DFT results

According to HSE06 ΔSCF on r2SCAN+rVV10 geometries, a surface O atom (bonded to H and 2 Zr; donating an H bond to Cl; 0.2 Å below the adsorbate-free surface's top heavy atom) beside the adsorbed product of the step O-H* + TaCl5 → O-TaCl4* + HCl on ZrO$_{2}$(-111) (monoclinic, hydroxylated, bridging OH at 4.5 nm⁻²) (θ = 0.75 nm⁻²) (remark: its lab check passed, but had no case like this; the product may have lower forms) has a core-level O 1s binding energy (from the vacuum level of the adsorbate-free surface, calibrated to one measured line) of 535.56 eV and a core-level O 1s binding-energy shift (relative to the substrate's own line) of 0.92 eV.
According to RPBE ΔSCF on r2SCAN+rVV10 geometries, an O atom (bonded to C, and to 2 Mo of the surface) of intact adsorbed COS on bare Mo(110) (coverage 0.89 per nm²) (remark: its lab check passed, but had no case like this; partly dissociated, with a bond stretched by over 18%; at best metastable, as a reacted form is lower) has a core-level O 1s binding energy (from the Fermi level, calibrated to one measured line) of 531.23 eV.
At the r2SCAN ΔSCF on r2SCAN+rVV10 geometries level, a surface O atom (bonded to 2 Hf, and to Ga of the adsorbate; level with the adsorbate-free surface's top heavy atom) beside the adsorbed product of the step GaEt3 → GaEt2* + Et* on bare monoclinic HfO2(-111) (coverage 0.76 per nm²) (remark: its lab check passed, but had no case like this; the product may have lower forms) shows a core-level O 1s binding energy (from the vacuum level of the adsorbate-free surface, calibrated to one measured line) of 534.85 eV, a core-level O 1s binding-energy shift (relative to the substrate's own line) of -0.64 eV, an initial-state part of the O 1s shift (relative to the substrate's own line) of -0.78 eV and a final-state (screening) part of the O 1s shift (relative to the substrate's own line) of 0.14 eV.
At the r2SCAN ΔSCF on r2SCAN+rVV10 geometries level, a surface O atom (bonded to Ge, and to Hf of the adsorbate; 0.1 Å above the adsorbate-free surface's top heavy atom) beside reacted Hf(NMe2)4 (turned into C8H26HfN4O (with H2O from the slab, on Ge and O)) on Ge(100)-(2×1), with one OH and one H on each dimer, and every OH on the same side of the row (coverage 0.78 per nm²) (remark: its lab check passed, but had no case like this; other products may be lower) shows a core-level O 1s binding energy (from the vacuum level of the adsorbate-free surface, calibrated to one measured line) of 533.95 eV.
At the r2SCAN ΔSCF on r2SCAN+rVV10 geometries level, a surface O atom (bonded to 2 Al, and to B of the adsorbate; 0.3 Å above the adsorbate-free surface's top heavy atom) beside the adsorbed product of the step BCl3 → BCl2* + Cl* on bare α-Al2O3(0001) (coverage 0.73 per nm²) (remark: its lab check passed, but had no case like this; the product may have lower forms) shows a core-level O 1s binding energy (from the vacuum level of the adsorbate-free surface, calibrated to one measured line) of 538.61 eV, a core-level O 1s binding-energy shift (relative to the substrate's own line) of 3.28 eV, an initial-state part of the O 1s shift (relative to the substrate's own line) of 2.96 eV and a final-state (screening) part of the O 1s shift (relative to the substrate's own line) of 0.32 eV.
According to r2SCAN ΔSCF on r2SCAN+rVV10 geometries, an O atom (bonded to H and C, and to Al of the surface; donating an H bond to F) of intact adsorbed acetic acid on (0001) surface of AlN with three fluorine atoms for every four outermost aluminum atoms (θ = 1.00 nm⁻²) (remark: its lab check passed, but had no case like this; the slab has an unscreened polarization field; the slab's own field lowers the top's lines by roughly 0.55 eV against the substrate's; a bond of the surface opens) has a core-level O 1s binding energy (from the vacuum level of the adsorbate-free surface, calibrated to one measured line) of 541.33 eV.
According to PBEsol ΔSCF on r2SCAN+rVV10 geometries, a surface O atom (bonded to Zn, and to Ta of the adsorbate; 0.6 Å above the adsorbate-free surface's top heavy atom) beside the adsorbed product of the step O-H* + Ta(NMe2)5 → O-Ta(NMe2)4* + HNMe2 on hydroxylated (0001) slab of wurtzite ZnO (bridging OH: 5.6 nm⁻²) (θ = 0.92 nm⁻²) (remark: its lab check passed, but had no case like this; the slab has an unscreened polarization field; the slab's own field lowers the top's lines by roughly 0.2 eV against the substrate's; the product may have lower forms) has a core-level O 1s binding energy (from the vacuum level of the adsorbate-free surface, calibrated to one measured line) of 532.55 eV and a core-level O 1s binding-energy shift (relative to the substrate's own line) of -0.98 eV.
According to HSE06 ΔSCF on r2SCAN+rVV10 geometries, an O atom (in C2H7O3Ti; bonded to H and Ti; accepting an H bond from O, donating an H bond to O) of the adsorbed product of the step O-Ti(OMe)3* + H2O → O-Ti(OH)(OMe)2* + MeOH (earlier: Ti(OMe)4 monomer binds at O-H and loses OMe as MeOH) on hydroxylated (001) face of anatase-phase TiO$_{2}$ bearing 4.7 terminal OH groups per square nanometer (θ = 0.78 nm⁻²) (remark: its lab check passed, but had no case like this; the real surface's full reconstruction is left out; the product may have lower forms) has a core-level O 1s binding energy (from the vacuum level of the adsorbate-free surface, calibrated to one measured line) of 536.76 eV and a core-level O 1s binding-energy shift (relative to the substrate's own line) of 1.00 eV.
According to r2SCAN ΔSCF on r2SCAN+rVV10 geometries, an O atom (in C4H10AlO; bonded to C and Al, and to La of the surface; accepting 2 H bonds from O) of the adsorbed product of the step O-H* + AlMe2(OiPr) → O-AlMe(OiPr)* + CH4 on hydroxylated h-La$_{2}$O$_{3}$(0001) with 10.0 OH nm⁻² (θ = 0.83 nm⁻²) (remark: its lab check passed, but had no case like this; one of several forms of this termination; the surface is metastable, as it has a lower form; the product may have lower forms; a little less sure, as it converged slowly) has a core-level O 1s binding energy (from the vacuum level of the adsorbate-free surface, calibrated to one measured line) of 535.03 eV.
According to HSE06 ΔSCF on r2SCAN+rVV10 geometries, an O atom (in CO2; bonded to C, and to Si of the surface) of reacted CO2 (inserted into a surface Si-Si bond) on fluorine-passivated Si(100)-2×1 surface with a single F on every dimer atom (θ = 0.85 nm⁻²) (remark: other products may be lower) has a core-level O 1s binding energy (from the vacuum level of the adsorbate-free surface, calibrated to one measured line) of 538.39 eV.
According to PBEsol ΔSCF on r2SCAN+rVV10 geometries, a surface O atom (bonded to 2 H and Ga; donating an H bond to Cl; 0.2 Å below the adsorbate-free surface's top heavy atom) beside reacted HCl (split into Cl (on Ga) and H (on O)) on hydroxylated β-Ga2O3(010), with 5.8 terminal OH and 5.8 bridging OH per nm² (coverage 0.73 per nm²) (remark: its lab check passed, but had no case like this; other products may be lower) has a core-level O 1s binding energy (from the vacuum level of the adsorbate-free surface, calibrated to one measured line) of 539.22 eV and a core-level O 1s binding-energy shift (relative to the substrate's own line) of 3.45 eV.
According to r2SCAN ΔSCF on r2SCAN+rVV10 geometries, a surface O atom (bonded to H and In, and to Ga of the adsorbate; donating an H bond to O; 0.3 Å above the adsorbate-free surface's top heavy atom) beside the adsorbed product of the step O-GaEt2* + H2O → O-GaEt(OH)* + C2H6 (earlier: GaEt3 binds at O-H and loses Et as C2H6) on amorphous InGaZnO$_{4}$ with 6.9 OH groups/nm² (θ = 0.86 nm⁻²) (remark: its lab check passed, but had no case like this; one small patch, and a learned potential made the glass; the surface is metastable, as it has a lower form; the product may have lower forms) has a core-level O 1s binding energy (from the vacuum level of the adsorbate-free surface, calibrated to one measured line) of 536.14 eV, a core-level O 1s binding-energy shift (relative to the substrate's own line) of 1.60 eV, an initial-state part of the O 1s shift (relative to the substrate's own line) of 0.47 eV and a final-state (screening) part of the O 1s shift (relative to the substrate's own line) of 1.13 eV.
According to RPBE ΔSCF on r2SCAN+rVV10 geometries, an O atom (in Cl2MoO; bonded to Mo) of the adsorbed product of the step MoO2Cl2 → MoOCl2* + O* on bare Cu(111) (coverage 1.14 per nm²) (remark: its lab check passed, but had no case like this; not fully relaxed in its magnetic state; the product may have lower forms) has a core-level O 1s binding energy (from the Fermi level, calibrated to one measured line) of 530.43 eV.
According to PBEsol ΔSCF on r2SCAN+rVV10 geometries, an O atom (bonded to N, and to Si of the surface) of intact adsorbed N2O on beta-Si$_{3}$N$_{4}$ (0001) (clean surface) (θ = 0.67 nm⁻²) (remark: its lab check passed, but had no case like this; the surface is metastable, as it has a lower form; less sure, as electrons probably drifted into a level that the hole pulls down) has a core-level O 1s binding energy (from the vacuum level of the adsorbate-free surface, calibrated to one measured line) of 538.81 eV.
According to r2SCAN ΔSCF on r2SCAN+rVV10 geometries, an O atom (bonded to C, and to W of the surface; one of 2 alike) of intact adsorbed tricarbonyl(1,3-cyclohexadiene)ruthenium on clean W(110) surface (θ = 0.88 nm⁻²) (remark: its lab check passed, but had no case like this; partly dissociated, with a bond stretched by over 18%) has a core-level O 1s binding energy (from the Fermi level, calibrated to one measured line) of 530.73 eV.
At the HSE06 ΔSCF on r2SCAN+rVV10 geometries level, an O atom (bonded to H and C) of intact adsorbed HCOOH on clean p(2×2)-reconstructed Si$_{0.5}$Ge$_{0.5}$(100) surface with asymmetric dimers (θ = 0.82 nm⁻²) (remark: one random arrangement of the alloy; less sure, as electrons probably drifted into a level that the hole pulls down) shows a core-level O 1s binding energy (from the vacuum level of the adsorbate-free surface, calibrated to one measured line) of 538.96 eV.
At the PBEsol ΔSCF on r2SCAN+rVV10 geometries level, a surface O atom (bonded to Si, and to Al of the adsorbate; 0.6 Å below the adsorbate-free surface's top heavy atom; one of 2 alike) beside the adsorbed product of the step O-H* + O-AlBr2* → (O)2AlBr* + HBr (earlier: AlBr3 monomer binds at O-H and loses Br as HBr) on amorphous SiO2 with 4.1 OH per nm² (coverage 0.69 per nm²) (remark: its lab check passed, but had no case like this; one small patch, and a learned potential made the glass; the surface is metastable, as it has a lower form; the product may have lower forms) shows a core-level O 1s binding energy (from the vacuum level of the adsorbate-free surface, calibrated to one measured line) of 537.10 eV and a core-level O 1s binding-energy shift (relative to the substrate's own line) of -1.06 eV.
According to r2SCAN ΔSCF on r2SCAN+rVV10 geometries, an O atom (in OH; bonded to H, and to Pd of the surface; accepting an H bond from O) of reacted H2O2 (split into 2 × OH (on Pd)) on clean Pd(111) surface (θ = 0.95 nm⁻²) (remark: other products may be lower) has a core-level O 1s binding energy (from the Fermi level, calibrated to one measured line) of 529.48 eV.
At the RPBE ΔSCF on r2SCAN+rVV10 geometries level, an O atom (in C8H10O2Ru; bonded to C; the higher in binding energy of 2 such) of the adsorbed product of the step Ru(dmbd)(CO)3 → Ru(dmbd)(CO)2* + CO* (dmbd = 2,3-dimethylbutadiene) on Pt(111), with a quarter layer of O in fcc hollows (2×2) (coverage 0.94 per nm²) (remark: its lab check passed, but had no case like this; the program warned about the relaxation's electronic state; the product may have lower forms) shows a core-level O 1s binding energy (from the Fermi level, calibrated to one measured line) of 531.36 eV.
According to PBEsol ΔSCF on r2SCAN+rVV10 geometries, an O atom (bonded to C, and to 4 Mg of the surface) of intact adsorbed Mo(CO)6 on clean (100) surface of MgO (θ = 0.71 nm⁻²) (remark: its lab check passed, but had no case like this; a bond of the surface opens) has a core-level O 1s binding energy (from the vacuum level of the adsorbate-free surface, calibrated to one measured line) of 536.18 eV and a core-level O 1s binding-energy shift (relative to the substrate's own line) of 2.14 eV.